Simulation summary

Task: estimate the r2SCAN result for Zn<sub>2</sub>SnO<sub>4</sub> (P<sub>4122</sub>) with Ti replacing 6.25% of the Zn atoms, i.e. 1.5×10²¹ Ti atoms per cm³ (periodic array of neutral dopants, site beside 6 O, at the undoped r2SCAN lattice, site symmetry 2, no spin-orbit coupling) (remark: not checked against measurements).
Answer: mean energy of the second-lowest majority-spin Ti d level in the conduction band relative to the VBM 4.01 eV, E<sub>min</sub> − E<sub>VBM</sub> of the second-lowest majority-spin Ti d level in the conduction band 3.84 eV, highest energy of the second majority-spin Ti d-like level from the bottom in the conduction band above the top of the valence band 4.14 eV, filling of the second-lowest majority-channel Ti d resonance in the conduction band 0.0 % and share on Ti of the second-lowest majority-spin Ti d level in the conduction band 79 %